Calculated properties

Formula; Space group; Case; Theory; Remark; Result
amorphous indium zinc oxide with an atomic In:Zn ratio of 1:3; -; Zn atom (bonded to 4 O at 1.90 to 2.04 Å) (the higher in coupling of 2 such), defect-free, quenched sample 2; r²SCAN with semicore states; "such values missed their lab check; a learned potential made the glass"; ⁶⁷Zn NQCC (C_Q) 18.6 MHz
inward diffusive transport of oxygen at the aluminum termination of θ-CuAl2(001); -; 1.4 O atoms/nm², from its most stable site up to 2.15 Å deep to that 2.15 to 5 Å deep; r²SCAN+rVV10 on rescaled rev-vdW-DF2 geometries; not checked against measurements; overall classical barrier height (ZPE excluded) 1.28 eV
H_i in a-In-Ga-Zn-O (In:Ga:Zn = 3:2:1); -; mean over samples; HISS + transition-state theory with r²SCAN prefactors; "a learned potential made the glass; the activation energy is too high, to judge by measurements"; "base-10 logarithm of the defect diffusivity in cm²/s at 100 °C, Fermi energy at the conduction band edge, with trapping at charge -1 -18.9; base-10 logarithm of the defect diffusivity in cm²/s at 200 °C, Fermi energy at the conduction band edge, with trapping at charge -1 -15.2; base-10 logarithm of the defect diffusivity in cm²/s at 300 °C, Fermi energy at the conduction band edge, with trapping at charge -1 -12.7; base-10 logarithm of the defect diffusivity in cm²/s at 400 °C, Fermi energy at the conduction band edge, with trapping at charge -1 -11.0"
system of two uncharged Pd atoms in free space; -; lowest electronic state found; scalar-relativistic r²SCAN; -; "highest occupied one-electron energy level at an internuclear separation of 1.4 Å -4.21 eV; highest occupied one-electron energy level at an internuclear separation of 1.5 Å -3.96 eV; highest occupied one-electron energy level at an internuclear separation of 1.6 Å -4.37 eV; highest occupied one-electron energy level at an internuclear separation of 1.8 Å -4.83 eV; highest occupied one-electron energy level at an internuclear separation of 2 Å -5.27 eV; highest occupied one-electron energy level at an internuclear separation of 2.2 Å -4.52 eV"
atomic O on the Al/Co-terminated CoAl(110) surface; -; 1.5 O atoms/nm², most stable site; BEEF-vdW on rescaled rev-vdW-DF2 geometries; the same calculation in rev-vdW-DF2 missed its lab check on pure metals; ΔE_O = E(O*) − E(*) − [E(H2O, gas) − E(H2, gas)] -0.74 eV
H2S/Ta(110), clean surface; -; coverage 0.81 per nm², reacted: split into S (on Ta) and 2 × H (on Ta), 2 S-H bonds opened; vdW-DF2; "the same calculation in r2SCAN+rVV10 missed its lab check; other products may be lower"; reactive adsorption energy from the gas (negative if exothermic) -4.74 eV
Ga2O3 with an amorphous structure; -; Ga atom (bonded to 6 O at 1.93 to 2.24 Å), defect-free, quenched sample 2; r2SCAN meta-GGA; "such values missed their lab check; a learned potential made the glass"; "C_Q(⁷¹Ga) -10.2 MHz; EFG tensor asymmetry 0.70"
0.25 ML O(fcc)/Ir(111)-(2×2); -; "surface Ir atom (bonded to H and 9 Ir; 1.2 Å below the adsorbate-free surface's top heavy atom) beside intact adsorbed C2H6, coverage 0.98 per nm²"; r²SCAN on r²SCAN+rVV10 geometries; -; "net Bader charge of the iridium atom in the ground state -0.02 e; Ir Bader charge (core-hole state, incl. hole charge) -0.18 e"
one added water molecule (whole or as two hydroxyls) in amorphous In-Ga oxide (In:Ga = 3:1); -; at a site beside a void where it rests at charge 0 as two hydroxyls, with O bonded to In at 2.08 Å, In at 2.18 Å, and O bonded to Ga at 2.02 Å, In at 2.11 Å, Fermi level at the conduction band minimum, against water vapour; r2SCAN meta-GGA; "a learned potential made the glass; not checked against measurements, and a related check on crystals missed; without dispersion; one site in one model"; ΔE_f (charge 0) -0.88 eV
an isolated pair of neutral B and I atoms; -; lowest electronic state found, positive if the I end is positive; scalar-relativistic r²SCAN; -; "dipole moment at a separation of 0.2 Å -2.12 D; dipole moment at a separation of 0.25 Å -2.05 D; dipole moment at a separation of 0.3 Å -2.40 D; dipole moment at a separation of 0.35 Å -3.32 D; dipole moment at a separation of 0.4 Å 3.23 D; dipole moment at a separation of 0.45 Å 2.94 D"
zinc-blende GaAs; -; Ge-on-Ga substitution, charge +1, no free-carrier scattering, 1e20 defects/cm³; HSE06 (partly with r²SCAN force constants) + T-matrix and Boltzmann transport; "the same calculation in r2SCAN missed its lab check on dopants that give free carriers; the defect's scattering is probably a little low"; κ_L (300 K, defect IFC perturbation only) 43.3 W m⁻¹ K⁻¹
rutile SnO2; P42/mnm; P on O's site; r²SCAN with HSE06 band edges; "the host's gap may be too narrow; this method missed its lab check"; "(+/0) donor level above the valence band 2.72 eV; (+/0) donor level below the conduction band 0.13 eV"
diamond (C); -; substitutional La dopant, charge -1; GGA-PBEsol; from a small supercell, whose images affect the defect strongly; on-site IFC of La (isotropic) 33.0 eV/Å²
3-layer MoSe2 with AbA CaC AbA stacking; -; sites lettered from the bottom, anions in capitals, doped by two symmetric gates, carriers at 300 K, atoms held fixed, steps are vacuum above minus below, each extrapolated to the plane midway between the outermost atoms; rev-vdW-DF2; the same calculation in r2SCAN+rVV10 missed its lab check; electrostatic potential step at n_e = 3×10¹³ cm⁻² 0.0 mV
amorphous multicomponent oxide with In, Ga and Zn cations in a mole ratio of 5:1:6; -; "Zn atom (neighbours O at 1.88, 1.93 and 1.95 Å; nearest metal In at 2.73 Å; 1.98 Å from the defect) at an O vacancy (charge +1; the missing O was bonded to 1 In and 3 Zn; nearest metals In at 1.6 Å, Zn at 2.0 Å, Zn at 2.2 Å, Zn at 2.6 Å and Zn at 3.0 Å)"; HSE06 on r²SCAN geometries; "not checked against measurements; a learned potential made the glass; the isotropic part lacks core polarization; this form is never the stable one in HSE06"; "a_iso(⁶⁷Zn) 58.6 MHz; ⁶⁷Zn HFC tensor principal value of least magnitude 48.5 MHz; intermediate-magnitude principal value of the ⁶⁷Zn hyperfine tensor 54.6 MHz; largest-magnitude ⁶⁷Zn A-tensor principal component 72.7 MHz"
gas-phase electron-impact dissociative ionization e + IrH(PF3)4 → Ir(PF3)4⁺ + H + 2e; -; -; r²SCAN-D4//ωB97X-D3(BJ); not checked against measurements; thermochemical threshold at 0 K 10.52 eV
Al2O3 (amorphous, 7.2 surface OH per nm²); -; "surface Al atom (bonded to 5 O, and to F of the adsorbate; 1.8 Å below the adsorbate-free surface's top heavy atom) beside intact adsorbed SF4, coverage 0.90 per nm²"; r²SCAN+rVV10; "one small patch, and a learned potential made the glass; the surface is metastable, as it has a lower form; partly dissociated, with a bond stretched by over 18%; at best metastable, as a reacted form is lower"; "min. Al-O bond distance 1.83 Å; longest Al–O bond 2.23 Å; length of the Al-F bond to the adsorbed species 1.83 Å"
Ti(NH2)I4* dissociation into TiI4* and NH2* on the N/Ti-terminated TiN(100) surface; -; -; harmonic transition-state theory on rev-vdW-DF2; this method missed its lab check on barriers; "lg(k_fwd/s⁻¹) at 200 °C -4.6; lg(k_fwd/s⁻¹) at 300 °C -1.1; lg(k_fwd/s⁻¹) at 400 °C 1.4"
Ga dangling bond with two As and one O back-bond near the Al2O3/Ga-terminated GaAs(001) interface; -; 0.8 Å into the GaAs from interface 1, the upper cation-terminated (001) face of GaAs against Al2O3, total charge 0, reaction: Ga-H + HF → Ga-F + H2; RPBE; "one path at one site in one model; the start is hardly a minimum; not checked against measurements"; E_TS − E_IS 0.03 eV
the gas-phase dissociative ionization e⁻ + InMe(OH)2 → InMe(OH)⁺ + OH + 2 e⁻; -; -; PBE0-D3(BJ)//ωB97X-D3(BJ); not checked against measurements; thermochemical threshold at 0 K 10.24 eV
Cu; Fm-3m, no. 225; free-standing 1.07 nm thick (100) film, 6 atomic layers, 300 K, current along [001]; PBEsol on rescaled r²SCAN geometries; not checked against measurements; "ballistic conductance per unit width for a Fermi level shift of -0.2 eV 13.7 G₀/nm; ballistic conductance per unit width for a Fermi level shift of -0.1 eV 13.7 G₀/nm; ballistic conductance per unit width for a Fermi level shift of +0.1 eV 14.3 G₀/nm; ballistic conductance per unit width for a Fermi level shift of +0.2 eV 14.9 G₀/nm"
amorphous SiO2 (OH/Si = 1/6, modeled as Si36O75H6); -; one HF molecule, at one cell's lowest site, centred 1.65 Å from the nearest atom of the undisturbed glass, closest contact H to O 1.55 Å; r²SCAN on r²SCAN+rVV10 geometries; "not checked against measurements; the glass is a bond-switching model"; energy of solution from the gas phase (negative if energetically favourable) -0.59 eV
GaF3(01-12) with one added GaF3 unit; -; reaction Ga* + 3 F* + 2 HCl(g) → GaFCl2(g) + 2 HF(g) at the added Ga atom (originally bonded to 6 F), 2.01 nm² cell; RPBE//r²SCAN+rVV10; r2SCAN+rVV10 missed its lab check on which materials etch; energy of the overall reaction per atom removed 0.19 eV
SiClI3 adsorbed on Si-terminated ZrSi2(021) (axes c < a < b); -; -; RPBE//rev-vdW-DF2; "the same calculation in rev-vdW-DF2 missed its lab check; some starts fell apart, so it may be short-lived"; "adsorption energy, with more negative values meaning stronger binding 0.65 eV; energy of formation from HCl(g), SiH4(g), HI(g) and H2(g) -1.75 eV"